Computed values

When hexagonal Co2Fe3Lu (space group P6/mmm, No. 191) is calculated with GGA-PBE, the magnetic moment is 1.7 μ_B/atom. We ran r²SCAN on Sr4Hg5O8I2 (space group C2/m) and found that its magnetic moment is 0.0 μ_B/atom. We ran r²SCAN on tetragonal GdNi9Si4 (space group I4/mcm, No. 140) (remark: the magnetic order is undecided) and found that its magnetic moment is 0.5 μ_B/atom. We ran r²SCAN on hexagonal Hf2InN (space group P63/mmc, No. 194) and found that its magnetic moment is 0.0 μ_B/atom. We ran r2SCAN+rVV10 on tetragonal Cs3H3Pd (space group P4/mmm, No. 123) and found that its magnetic moment is 0.0 μ_B/atom. We ran r²SCAN on Li4AlNbO6 (space group C2) and found that its magnetic moment is 0.0 μ_B/atom. When monoclinic As2InKMg (space group P2/m, No. 10) is calculated with HSEsol, the magnetic moment is 0.0 μ_B/atom. We ran r2SCAN+U on BaLa2NiO5 (space group Immm) and found that its magnetic moment is 0.0 μ_B/atom. We ran GGA-PBE on tetragonal AsCs2K (space group P4/mmm, No. 123) and found that its magnetic moment is 0.0 μ_B/atom. When monoclinic Ca2O6PbW (space group C2/c, No. 15) is calculated with r2SCAN+U, the magnetic moment is 0.0 μ_B/atom. When trigonal cesium hexafluorosilicate (space group P-3m1, No. 164) is calculated with r2SCAN0, the magnetic moment is 0.0 μ_B/atom. We ran r2SCAN+rVV10 on orthorhombic gallium tantalate (space group Pnc2, No. 30) and found that its magnetic moment is 0.0 μ_B/atom. We ran r²SCAN on orthorhombic BeC4Sc3 (space group Immm, No. 71) and found that its magnetic moment is 0.0 μ_B/atom. When trigonal Pt4SbTe7 (space group P3m1, No. 156) is calculated with optB86b-vdW, the magnetic moment is 0.0 μ_B/atom. When triclinic Cl6Cs2RbV (space group P-1, No. 2) is calculated with r2SCAN+U, the magnetic moment is 0.2 μ_B/atom. We ran r2SCANh on trigonal BaCaP2Sr (space group P3m1, No. 156) and found that its magnetic moment is 0.0 μ_B/atom. When Cs3Ru2I9 (space group R3m) is calculated with r2SCAN+rVV10, the magnetic moment is 0.0 μ_B/atom. When VO2F (space group Pmmn) is calculated with r2SCAN+rVV10, the magnetic moment is 0.0 μ_B/atom. When monoclinic Ba3BiI3O3 (space group P21/m, No. 11) is calculated with r2SCAN+rVV10, the magnetic moment is 0.0 μ_B/atom. We ran r²SCAN on tetragonal CaPt2Y (space group P4/mmm, No. 123) and found that its magnetic moment is 0.0 μ_B/atom. We ran r2SCAN+U on Li2Mn3Fe2O10 (space group Cm) and found that its magnetic moment is 0.0 μ_B/atom. When monoclinic BiIO3Sr2 (space group P21/m, No. 11) is calculated with r2SCAN+rVV10, the magnetic moment is 0.0 μ_B/atom. When Co4H (space group Pm-3m) is calculated with r²SCAN, the magnetic moment is 1.4 μ_B/atom. When Cs4KF5 (space group I4/m) is calculated with r²SCAN, the magnetic moment is 0.0 μ_B/atom. We ran r²SCAN on Zr3O4S2 (space group Imm2) and found that its magnetic moment is 0.0 μ_B/atom. We ran HSE06+D3 on rhombohedral BaI6Pb2 (space group R-3m, No. 166) and found that its magnetic moment is 0.0 μ_B/atom. When trigonal Hf3MoRe5 (space group P-3m1, No. 164) is calculated with r²SCAN, the magnetic moment is 0.0 μ_B/atom. We ran HSE on FeLiO6Si2 pyroxene (space group C2/c, No. 15) and found that its magnetic moment is 0.0 μ_B/atom. When Ag2TeI6 (space group Fdd2) is calculated with r²SCAN, the magnetic moment is 0.0 μ_B/atom. We ran HSE on tetragonal Be4HgTe5 (space group I-4, No. 82) and found that its magnetic moment is 0.0 μ_B/atom. We ran r2SCAN+rVV10 on tetragonal GeMnSe4Tl2 (space group I-42m, No. 121) and found that its magnetic moment is 0.0 μ_B/atom. We ran GGA-PBE on La3Ru (space group Pnma) and found that its magnetic moment is 0.0 μ_B/atom.